compound & space group & system & theory & result & expt. \\
\hline
ZnMoN2 & P63mc & - & r2SCAN+rVV10 & theoretical density 7.54 g/cm³; decomposition energy ΔE$_{d}$ (compound minus competing phases) -6 meV atom⁻¹; atomization energy per atom 4.81 eV/atom & - \\
GaPt & P2$_{1}$3 & - & r²SCAN & theoretical density 14.76 g/cm³; decomposition energy ΔE$_{d}$ (compound minus competing phases) 35 meV atom⁻¹; atomization energy per atom 4.92 eV/atom; DOS at the Fermi level 0.22 per eV per atom & - \\
AlInO$_{4}$Zn & P2/m & - & r²SCAN & theoretical density 5.75 g/cm³; decomposition energy ΔE$_{d}$ (compound minus competing phases) 46 meV atom⁻¹; atomization energy per atom 4.97 eV/atom & - \\
LiBe4V3N8 & P-4 & - & r²SCAN & theoretical density 3.50 g/cm³; decomposition energy ΔE$_{d}$ (compound minus competing phases) 88 meV atom⁻¹; atomization energy per atom 5.33 eV/atom & - \\
La$_{3}$Mg$_{2}$O$_{14}$Sb$_{3}$ & R$\bar{3}$m & - & r²SCAN & theoretical density 6.08 g/cm³; decomposition energy ΔE$_{d}$ (compound minus competing phases) 7 meV atom⁻¹; atomization energy per atom 5.50 eV/atom & - \\
NiFe2Al2Te3 & P-3m1 & - & r²SCAN & theoretical density 5.41 g/cm³; decomposition energy ΔE$_{d}$ (compound minus competing phases) 113 meV atom⁻¹; atomization energy per atom 3.78 eV/atom; DOS at the Fermi level 0.27 per eV per atom & - \\
AsCa$_{2}$HgP & Cmc2$_{1}$ & - & r²SCAN & theoretical density 5.29 g/cm³; decomposition energy ΔE$_{d}$ (compound minus competing phases) 27 meV atom⁻¹; atomization energy per atom 3.18 eV/atom & - \\
KNaPtTe & Pmmn & - & r²SCAN & theoretical density 5.64 g/cm³; decomposition energy ΔE$_{d}$ (compound minus competing phases) 187 meV atom⁻¹; atomization energy per atom 3.20 eV/atom & - \\
δ-Sb$_{2}$Te & - & - & vdW-DF-cx & theoretical density 6.61 g/cm³; decomposition energy ΔE$_{d}$ (compound minus competing phases) 6 meV atom⁻¹; DOS at the Fermi level 0.06 per eV per atom & - \\
Hf$_{5}$N$_{7}$Sc$_{2}$ & R$\bar{3}$m & no spin & r²SCAN & theoretical density 11.14 g/cm³; atomization energy per atom 7.28 eV/atom; DOS at the Fermi level 0.26 per eV per atom & - \\
In$_{4}$MgRh & Pmma & - & r²SCAN & theoretical density 7.36 g/cm³; decomposition energy ΔE$_{d}$ (compound minus competing phases) 25 meV atom⁻¹; atomization energy per atom 3.07 eV/atom; DOS at the Fermi level 0.31 per eV per atom & - \\
Po2Te3 & R-3m & - & GGA-PBEsol & theoretical density 8.07 g/cm³; decomposition energy ΔE$_{d}$ (compound minus competing phases) 8 meV atom⁻¹; DOS at the Fermi level 0.56 per eV per atom & - \\
O$_{3}$SbY & R$\bar{3}$ & - & vdW-DF-cx & theoretical density 4.83 g/cm³; decomposition energy ΔE$_{d}$ (compound minus competing phases) 154 meV atom⁻¹ & - \\
ErIrH6 & R-3m & - & r²SCAN & theoretical density 9.36 g/cm³; decomposition energy ΔE$_{d}$ (compound minus competing phases) -51 meV atom⁻¹ & - \\
Cl$_{2}$F$_{2}$Rb$_{2}$Sn & Pnma & - & r2SCAN+rVV10 & theoretical density 3.64 g/cm³; decomposition energy ΔE$_{d}$ (compound minus competing phases) 21 meV atom⁻¹; atomization energy per atom 3.71 eV/atom & - \\
In2SnTa2O6 & R-3 & - & r2SCAN+rVV10 & theoretical density 7.62 g/cm³; decomposition energy ΔE$_{d}$ (compound minus competing phases) 172 meV atom⁻¹; atomization energy per atom 6.00 eV/atom; DOS at the Fermi level 0.13 per eV per atom & - \\
B$_{4}$Hf$_{2}$PZr & P$\bar{6}$m2 & - & r²SCAN & theoretical density 9.11 g/cm³; decomposition energy ΔE$_{d}$ (compound minus competing phases) 134 meV atom⁻¹; atomization energy per atom 6.88 eV/atom; DOS at the Fermi level 0.20 per eV per atom & - \\
Mn2Al3Ge & P21 & - & r²SCAN & theoretical density 5.13 g/cm³; atomization energy per atom 3.68 eV/atom; DOS at the Fermi level 0.312 per eV per atom & - \\
CuGd$_{2}$MnO$_{6}$ & P2$_{1}$/m & - & r2SCAN+U & theoretical density 7.81 g/cm³; decomposition energy ΔE$_{d}$ (compound minus competing phases) -13 meV atom⁻¹ & - \\
1T-GeS$_{2}$ & - & - & rev-vdW-DF2 & theoretical density 3.81 g/cm³; decomposition energy ΔE$_{d}$ (compound minus competing phases) 87 meV atom⁻¹ & GeS2 (β (low-temperature form)): density 2.99 g/cm³ \\
FNO$_{2}$ & Aea2 & - & r2SCAN+rVV10 & theoretical density 1.78 g/cm³; decomposition energy ΔE$_{d}$ (compound minus competing phases) 22 meV atom⁻¹; atomization energy per atom 3.35 eV/atom & FNO2 (solid): density 1.92 g/cm³ \\
O$_{9}$Ta$_{2}$V$_{4}$ & Pbcn & - & r2SCAN+U & theoretical density 7.01 g/cm³; decomposition energy ΔE$_{d}$ (compound minus competing phases) 7 meV atom⁻¹ & - \\
Nb$_{2}$O$_{6}$V & P4$_{2}$/mnm & - & r2SCAN+U & theoretical density 5.32 g/cm³; decomposition energy ΔE$_{d}$ (compound minus competing phases) -20 meV atom⁻¹ & - \\
Fe$_{6}$Sb$_{5}$Ta$_{4}$Ti & P1 & - & r²SCAN & theoretical density 10.77 g/cm³; decomposition energy ΔE$_{d}$ (compound minus competing phases) 82 meV atom⁻¹; atomization energy per atom 4.96 eV/atom & - \\
RbErHgCl6 & P312 & - & r2SCAN+rVV10 & theoretical density 3.89 g/cm³; decomposition energy ΔE$_{d}$ (compound minus competing phases) 46 meV atom⁻¹ & - \\
Ag$_{2}$BiLi$_{4}$Sb & P$\bar{4}$m2 & - & r2SCAN+rVV10 & theoretical density 6.43 g/cm³; atomization energy per atom 2.70 eV/atom; DOS at the Fermi level 0.00 per eV per atom & - \\
MgHf3B4C2 & R-3m & - & GGA-PBEsol & theoretical density 9.65 g/cm³; decomposition energy ΔE$_{d}$ (compound minus competing phases) 142 meV atom⁻¹; DOS at the Fermi level 0.16 per eV per atom & - \\
C$_{2}$MoSc & P6$_{3}$/mmc & - & r²SCAN & theoretical density 6.18 g/cm³; decomposition energy ΔE$_{d}$ (compound minus competing phases) 7 meV atom⁻¹; atomization energy per atom 6.67 eV/atom; DOS at the Fermi level 0.69 per eV per atom & - \\
Na$_{4}$O$_{5}$Po & P$\bar{1}$ & - & r²SCAN & theoretical density 4.93 g/cm³; decomposition energy ΔE$_{d}$ (compound minus competing phases) -66 meV atom⁻¹; atomization energy per atom 3.57 eV/atom & - \\
Na$_{9}$O$_{18}$RhSi$_{6}$ & R3 & - & r2SCAN+rVV10 & theoretical density 3.28 g/cm³; decomposition energy ΔE$_{d}$ (compound minus competing phases) 124 meV atom⁻¹; atomization energy per atom 5.24 eV/atom & - \\
YScSe3 & Pnma & - & GGA-PBEsol & theoretical density 5.29 g/cm³; decomposition energy ΔE$_{d}$ (compound minus competing phases) 15 meV atom⁻¹ & - \\
Cs3CuSiTe4 & Cm & - & r²SCAN & theoretical density 4.30 g/cm³; decomposition energy ΔE$_{d}$ (compound minus competing phases) 28 meV atom⁻¹; atomization energy per atom 2.99 eV/atom & - \\